bare W(110), reaction thiophene → C4H4S* (with its ring open), 1.13 nm² cell, gas at 10 Pa by transition-state theory on r2SCAN+rVV10 (remark: this method missed its lab check on sticking probabilities; the saddle may be that of another motion) → log₁₀ of the net reaction rate per surface site (s⁻¹) at 150 °C, side reactions ignored 4.4, log₁₀ of the net reaction rate per surface site (s⁻¹) at 250 °C, side reactions ignored 4.4, log₁₀ of the net reaction rate per surface site (s⁻¹) at 350 °C, side reactions ignored 4.4, log₁₀ of the net reaction rate per surface site (s⁻¹) at 450 °C, side reactions ignored 4.3
gaseous InBr3(C2H4), name: tribromo(ethylene)indium by PBE0-D3(BJ)//ωB97X-D3(BJ) (remark: not checked against measurements) → ionization energy without geometry relaxation 9.90 eV, adiabatic IP 9.39 eV, EA_v 0.76 eV, EA_adiab 2.12 eV, VDE of the anion 3.28 eV
TiO2 in the rutile structure with Pb on 1 of the Ti sites and H on 2 of the interstitial sites in 8 formula units, most stable configuration found, cell and ions fully relaxed, Cm symmetry, ideal rutile axes (a ≤ b) by PBEsol on r2SCAN+rVV10 geometries (remark: this method missed its lab check) → optical dielectric constant along the a axis 5.92, ε_∞ along b 6.23, cc component of the high-frequency dielectric tensor ε_∞ 6.81
4H-SiC(0001), with one H on each top Si atom, after adsorbing 12.2 H per nm², periodic surface cell, 0.98 nm² in area by r2SCAN+rVV10 (remark: a rebuilt layer, which a real surface needn't reach; from a provisional projection; on the hexagonally stacked one of this polytype's two terraces) → initial-state average ICOHP of the back bonds to C left unbroken, for surface Si that gains 1 added H neighbours -7.13 eV, avg. ICOHP (Si–C back bonds, intact), after modification, surface Si bound to 1 added H -7.21 eV
AlMe2Cl adsorbed on hydroxylated α-Al2O3(0001), with 5.1 terminal OH and 5.1 bridging OH per nm², molecular adsorption, coverage 0.73 nm⁻² by RPBE-D3//r2SCAN+rVV10 (remark: not checked against measurements) → adsorption energy relative to ½ [AlMe2Cl]2 -0.99 eV
gas-phase dissociation ZnPh → Zn + Ph by ωB97M-V//ωB97X-D3(BJ) (remark: not checked against measurements) → D_0 1.03 eV
clean (0001) surface of ruthenium, reaction [C4H8S]H* + RuO4 → [C4H8S]ORuO2(OH)* at a full inhibitor layer of butanethiol (bound by BuSH → C4H9S* + ½ H2; 5.7 per nm²), cell footprint 1.57 nm², gas pressure set to 10 Pa by transition-state theory on rev-vdW-DF2//r2SCAN+rVV10 (remark: not checked against measurements; each molecule is taken to wait as the bound ion; with estimated vibrations) → base-10 logarithm of the reverse rate coefficient in s⁻¹ at 250 °C -4.0, log10 of the reaction probability at 250 °C -7.8
gaseous SiI(NMe2)3, name: tris(dimethylamino)iodosilane by ωB97M-V//ωB97X-D3(BJ) → cation relaxation energy (E_relaxed − E_neutral geometry) -0.58 eV
bare a-InGaZnO4 surface, C atom (in C2H6N; bonded to 3 H and N; one of 2 alike) of reacted ZrCp(NMe2)3 (split into C9H17N2Zr (on O and Zn) and C2H6N (on Ga)), adsorption density 0.86 nm⁻² by PBEsol ΔSCF on r2SCAN+rVV10 geometries (remark: not checked against measurements; one small patch, and a learned potential made the glass; other products may be lower) → shift in C 1s binding energy from that of C bonded to 3 H and N in tris(dimethylamido)cyclopentadienylzirconium vapour 0.09 eV
HfI3 (hafnium(III) iodide) [P63/mcm, no. 193], r²SCAN geometry by r2SCAN (remark: without dispersion, so weakly bound layers or chains may lie too far apart) → average Fermi velocity 6.96 ×10⁵ m/s
Si3N4(0001) (β phase) covered by NH2 at 6.0 per nm² and NH at 6.0 per nm², etch step (*N)2Si(OH)2 + HCOOH(g) → (*N)Si(OCHO)(OH)2 + *NH (HCOOH breaking the Si-N back bond; once the site has reacted with 1 H2O; the site also has a dative bond to *NH2), periodic surface cell, 1.50 nm² in area by transition-state theory on RPBE//r2SCAN+rVV10 (remark: r2SCAN+rVV10 missed its lab check on barriers) → log10 of the rate of passing over the activation barrier in s⁻¹ per available site, gas reactant at 1 Torr, 25 °C -50.4, log10 of the rate of passing over the activation barrier in s⁻¹ per available site, gas reactant at 1 Torr, 250 °C -28.6, log10 of the rate of passing over the activation barrier in s⁻¹ per available site, gas reactant at 1 Torr, 600 °C -16.9, common logarithm of the elementary-step rate constant in s⁻¹ at 25 °C, referenced to the adsorbed state -43.0, common logarithm of the elementary-step rate constant in s⁻¹ at 250 °C, referenced to the adsorbed state -19.6, common logarithm of the elementary-step rate constant in s⁻¹ at 600 °C, referenced to the adsorbed state -7.0
interstitial H in amorphous In-Ga-Zn oxide (In:Ga:Zn = 1:4:1), charge +1, as a hydroxyl whose O is bonded to Ga at 1.91 Å, Zn at 2.19 Å, In at 2.37 Å, with the next O 1.72 Å from H by r2SCAN (remark: a learned potential made the glass; this method's wavenumbers just missed their lab check) → ν_O-H (harmonic) 3210 cm^-1, length of the O–H bond 0.989 Å, net Bader charge of H 0.60 e
amorphous In-Ga-Zn oxide (In:Ga:Zn = 1:2:1), O atom (bonded to 1 In and 2 Ga; 3.35 Å from the defect) at an O vacancy (charge +2; the missing O was bonded to 3 Ga; nearest metals Ga at 2.5 Å, Ga at 2.7 Å, Ga at 3.3 Å, Zn at 3.3 Å and Zn at 3.4 Å) by r2SCAN (remark: not checked against measurements; a learned potential made the glass; includes a lasting rearrangement of the glass; without the cell's charged background, about 0.2 eV higher per unit of positive charge; with the core hole its sign may differ) → initial-state oxygen 1s core-electron binding energy minus its mean value in the film without defects 0.28 eV, O 1s BE shift (initial state only, same atom, defective minus pristine) 0.26 eV
m-hafnium dioxide, C substitutional on O adjacent to a N substitutional on O, charge +2, spin 1/2, on the O site with 3 Hf at a mean 2.08 Å and the O site with 3 Hf at a mean 2.08 Å, about C1 symmetry, nucleus: C with 1 N at 1.24 Å and 2 Hf at 2.27 to 2.38 Å, part of the defect and with the most spin by DD-PBE0 on HSE06 geometries → A_iso(¹³C) 18.8 MHz, ¹³C anisotropic hyperfine parameter b (A∥ = a + 2b) 40.2 MHz, net unpaired spin inside the atomic Voronoi polyhedron 0.413 electrons
polar orthorhombic (Pca21) Hf0.5Zr0.5O2 with Ge on 6.25% of the cation sites, (001) film at -2% biaxial strain, one quasi-random Hf15Zr15Ge2O64 cell, single domain, axis 1 the long one and 3 along the polarization as counted from fluorite by r2SCAN (remark: not checked against measurements) → elastic stiffness C11 390 GPa, elastic stiffness C22 401 GPa, elastic stiffness C33 421 GPa, elastic stiffness C23 149 GPa, elastic stiffness C13 116 GPa, elastic stiffness C12 168 GPa
ordered Hf0.5Zr0.5O2 [Pc, no. 7], N substitutional on O adjacent to a W substitutional on Hf, polar orthorhombic phase, alternating Hf and Zr (001) planes, +1 charge state, 3-fold coordinated O site, C1 symmetry by RPBE at r2SCAN's lattice → length of the defect's N-W bond 1.770 Å